Compound, Space group, Case, Method, Remark, Result
Zn3Pb3S2Se4, "Cm, No. 8", -, r2SCAN, -, volume 28.6 A^3/atom
V2CdCaO7, "C2, No. 5", -, HSE06, -, volume 14.5 A^3/atom
O1-nickel dioxide, "P-3m1, No. 164", -0.8% uniaxial strain along [1-100], r²SCAN+D3(BJ), -, total energy per atom referenced to zero strain 0.718 meV atom⁻¹; uniaxial normal stress (compression negative) -2.924 GPa
MnB2SiO6, "R-3, No. 148", -, r2SCAN, -, "density 3.854 g/cc; mean nearest-neighbour (NN) spacing 1.502 Å; a 4.546 Å; c lattice constant 14.49 Å; ⟨d_NN⟩ (Mn site, 6-fold coordination) 2.219 Å"
InSnBa2, "Cm, No. 8", -1.5% uniaxial strain along [100], PET-MAD-S 1.6 (machine-learned potential), -, volume 45.6 A^3/atom
zirconium nitride iodide, -, "freestanding sheet, on the lattice of UNI", HSE06, -, E_vac − E_CBM 4.00 eV
Al4GaN2As3, "I-4m2, No. 119", on the lattice of InAl4N2As3, HSE06, -, calculated bandgap energy 0.00 eV
Zn4HgS2Te3, Cm, -, Stillinger-Weber (force field), without LO-TO splitting, maximum zone-center phonon frequency (no LO-TO splitting) 420 1/cm
LuNa3Cl6, "R3, No. 146", -, PET-OMat-S (machine-learned potential), without LO-TO splitting, maximum zone-center phonon frequency (no LO-TO splitting) 262 1/cm
GaZr4SiC2, "P-6m2, No. 187", +1.2% biaxial strain in the (10-10) plane, PET-OMat-S (machine-learned potential), -, total energy per atom referenced to zero strain 3.510 meV atom⁻¹; average in-plane stress (tensile positive) 2.758 GPa
KHCl2, "R-3m, No. 166", -, HISS, doubtful, hole effective mass (harmonic mean over directions) 1.889 m0
Ni5Pt2Mn2, "C2/m, No. 12", -, PBEsol, -, "⟨d_NN⟩ (Mn site, 12-fold coordination) 2.563 Å"